Q: What does r²SCAN give for rhombohedral La3YIr8 (space group R3m, No. 160)?
A: The avg. Bader charge (La) is 1.47 e, the avg. Bader charge (Y) is 1.76 e and the avg. Bader charge (Ir) is -0.77 e.

Task: estimate the r²SCAN result for orthorhombic IrCu5Ga2 (space group Pbam, No. 55).
Answer: occupation n_5d per Ir atom 8.2, DOS-weighted average of E − E_F over occupied Ir 5d states -2.99 eV, occupation n_3d per Cu atom 9.7, DOS-weighted average of E − E_F over occupied Cu 3d states -3.37 eV, occupation n_4s per Ga atom 1.3 and DOS-weighted average of E − E_F over occupied Ga 4s states -7.36 eV

Q: What does HSE06 give for Rb4H4Te2O10·10H2O (space group P-1)?
A: The calculated min. direct gap is 5.21 eV, the calculated band-gap energy (incl. SOC) is 5.20 eV and the calculated minimum vertical band gap in the presence of SOC is 5.22 eV.

Task: estimate the r2SCAN+rVV10 result for rhombohedral Y8Ge3PTe4 (space group R-3m, No. 166).
Answer: electronic DOS at the Fermi energy 0.17 per eV per atom

Q: What does r2SCAN shifted to the HSE06 gap give for monoclinic NaLiPdF5 (space group C2/c, No. 15)?
A: The calculated energy difference ΔE (absorption onset minus band gap) is 0.05 eV, the direct absorption onset at α = 10 μm⁻¹ is 3.23 eV, the α_dir(589 nm) is 0.00 per μm and the limiting efficiency of a 0.5-micrometre-thick solar cell based on the direct absorption spectrum is 5.0 %.

Task: estimate the r2SCAN+SOC result for triclinic C3H6N14O2 (space group P-1, No. 2).
Answer: magnitude of the valence-band spin splitting 0.00 meV, coefficient α of the SOC-induced valence-band spin splitting 0.00 eV Å, conduction-band spin splitting Δ_c 0.00 meV and CB spin-splitting coefficient α 0.00 eV Å

Task: estimate the r2SCAN+rVV10 result for triclinic Rb3InP2 (space group P-1, No. 2).
Answer: linear pressure coefficient of E_g 57.5 meV/GPa, calculated V(dE_g/dV) -1.04 eV, calculated hydrostatic deformation potential of the lowest direct gap (dE/d ln V) -1.05 eV and inverse volume compressibility 18.0 GPa

Q: What does r²SCAN give for hexagonal ScMo13P9 (space group P-6m2, No. 187)?
A: The occupation n_3d per Sc atom is 1.8, the DOS-weighted average of E − E_F over occupied Sc 3d states is -2.80 eV, the occupation n_4d per Mo atom is 5.4, the DOS-weighted average of E − E_F over occupied Mo 4d states is -3.14 eV, the occupation n_3p per P atom is 3.4 and the DOS-weighted average of E − E_F over occupied P 3p states is -5.20 eV.